Task: estimate the GGA-PBEsol result for MgRu2Ge2 (space group I4/mmm) (remark: without LO-TO splitting).
Answer: highest-frequency Γ mode without LO–TO splitting 293 cm^-1

Task: estimate the r²SCAN result for the (110) surface of TaW2Mo (space group Fm-3m) (4.5 Å film).
Answer: surface energy per unit area 3.15 J m-2

Q: What does BLYP give for the neutral point defect Zr_Ni in NiZrGe2 (space group P4/nmm, #129) (supercell of 32 atoms)?
A: The electronic density of states near the Fermi level (within about 0.4 eV) is 0.540 states/eV per atom.

Task: estimate the HSE result for the neutral point defect v_Hf in Sn2HfSiO8 (space group I-4m2, #119) (supercell of 48 atoms).
Answer: theoretical largest energy gap near the Fermi level 2.237 eV, theoretical HOMO-LUMO energy gap ΔE_HL 0.000 eV, total spin moment m_s of the cell 4 Bohr magnetons and largest local magnetic moment (spin contribution) 0.461 Bohr magnetons

Q: What does GGA-PBEsol give for the neutral point defect Hf_Pt in SnPtHf6 (space group Pm-3, #200) (supercell of 32 atoms)?
A: The electronic density of states near the Fermi level (within about 0.4 eV) is 1.089 states/eV per atom.

Q: What does mBEEF give for the (110) surface of Hf2CN (space group P4/nmm) (6.8 Å film) (remark: doubtful: it includes the strain energy of another functional's geometry)?
A: The surface energy per unit area is 1.56 J m-2.

Task: estimate the r²SCAN result for a (100)-oriented Y4MgTe5 surface (space group I4/m, #87) (9.6 Å thick film).
Answer: theoretical electronic band gap 0.00 eV

Task: estimate the PET-OMat-S (machine-learned potential) result for W3NbC4 (space group Fmm2, #42).
Answer: V/N 10.8 Å3/atom

Q: What does r2SCAN+rVV10+SOC give for the point defect Sn_Ge in PdBaSiGe2 (space group I4mm, #107) (substituted fraction x = 1/10) (remark: doubtful: it includes the strain energy of another functional's geometry)?
A: The ΔE_sub is 0.06 eV.

Q: What does r2SCAN+D3(BJ)-ATM give for a (100)-oriented NbCuK2Se4 surface (space group Fddd, #70) (7.1 Å thick film) (remark: doubtful: it includes the strain energy of another functional's geometry)?
A: The surface energy per unit area is 1.03 J m-2.

Task: estimate the r²SCAN result for the neutral point defect v_As (3-fold site) in Zn2Au2Ba3As4 (space group P-3m1, #164) (supercell of 33 atoms).
Answer: average outward displacement of the defect's nearest neighbors -0.115 Å and largest host-atom relaxation distance 0.115 Å

Task: estimate the GGA-PBEsol result for a neutral V vacancy (site 3 of 5) in V12CuGe3 (space group Pmmm) (32-atom cell, from the pure elements).
Answer: ΔE_f 2.12 eV

Q: What does HISS give for a (110)-oriented Ag2BaSiSe2Te2 surface (space group Fmm2, #42) (3.6 Å thick film)?
A: The electron affinity χ is 3.30 eV.

Q: What does PET-OMat-S (machine-learned potential) give for Sc5Fe (space group P-1)?
A: The bulk modulus B is 56 GPa.

Q: What does PBEsol+DMFT give for the point defect Ge_Si in vanadium disilicide (space group I4/mmm, #139) (substituted fraction x = 1/18)?
A: The max. long-lived d moment (PM state) is 0.162 Bohr magnetons and the instantaneous d-shell moment (maximum over sites) is 1.836 Bohr magnetons.

Q: What does HSE give for Cr2Y2CSi2 (space group C2/m, #12) (remark: doubtful: it includes the strain energy of another functional's geometry)?
A: The E_f is -0.32 eV atom⁻¹.